{"compound": "a-InGaZnO4 at a low density of 5.24 g/cm³", "system": "O atom (bonded to 1 Ga and 2 Zn at 1.83 to 1.95 Å), sample 8, generated by quenching, no defect introduced", "method": "LAK on r2SCAN geometries", "remark": "such values missed their lab check; a learned potential made the glass", "¹⁷O QCC (C_Q) [MHz]": 5.27}
{"compound": "amorphous In-Ga-Zn-O (In:Ga:Zn = 4:1:1)", "system": "O atom (bonded to 3 In and 1 Ga; 3.10 Å from the defect) at an O vacancy holding two H (charge 0; as two H on metals; the missing O was bonded to 2 In, 1 Ga and 1 Zn; nearest metals Ga at 2.0 Å, In at 2.4 Å, Zn at 2.4 Å, In at 2.5 Å and In at 3.2 Å)", "method": "LAK on r2SCAN geometries", "remark": "such values missed their lab check; a learned potential made the glass", "¹⁷O QCC (C_Q) [MHz]": 3.19}